Calculated properties

| Compound | Theory | Remark | Defect formation energy at the boundary minus that of the same defect in bulk TiN [eV] |
|---|---|---|---|
| diffusion of the pair of substitutional C and a vacancy on N sites along the Σ5 (310)[001] symmetric tilt grain boundary in rock-salt TiN | DFT-r2SCAN | not checked against measurements | -0.51 |